Computed values

compound  space group  system  theory  remark  A_iso(¹⁷⁷Hf) [MHz]  b(¹⁷⁷Hf) in A∥ = a + 2b [MHz]
monoclinic HfO2  P2_1/c, no. 14  complex formed by an Al substitutional on Hf and a N substitutional on O (AlHf–NO), charge -1, spin 1/2, on the O site with 3 Hf at a mean 2.08 Å, about C1 symmetry, nucleus: Hf with 6 O at 2.04 to 2.27 Å and 1 N at 2.20 Å, 2.2 Å from the atom with the most spin  r2SCAN on HSE06 geometries  this charge is never the stable one; the isotropic part lacks core polarization  -26.4  -0.78